PBEsol predicts that ReMnPt4Ga2 (space group R-3m) has a cell length a of 4.314 Å, a length of lattice vector c of 21.93 Å, a ρ_calc of 16.37 g/cc and an average distance from each atom to its closest neighbor of 2.586 Å.

PBE predicts that LaYCo4P4 (space group C2/m, no. 12) (non-spin-polarized) has a cell length a of 10.38 Å, a lattice parameter b of 3.874 Å, a length of lattice vector c of 7.755 Å, a ρ_calc of 6.746 g/cc and an average distance from each atom to its closest neighbor of 2.385 Å.

PBE predicts that HgZnSeTe (space group R3m) has a cell length a of 4.400 Å, a length of lattice vector c of 21.44 Å, a ρ_calc of 6.547 g/cc, an average distance from each atom to its closest neighbor of 2.586 Å, a minimum first-shell coordination distance d_min of Se of 2.470 Å and a maximum first-shell bond length around selenium of 2.717 Å.

PBEsol predicts that HfNb2TiO8 (space group Cmm2) (+3% uniaxial strain along [001]) has a cell length a of 6.657 Å, a lattice parameter b of 6.670 Å, a length of lattice vector c of 6.309 Å, a ρ_calc of 6.404 g/cc, an average distance from each atom to its closest neighbor of 2.020 Å and a minimum first-shell coordination distance d_min of Hf of 2.063 Å.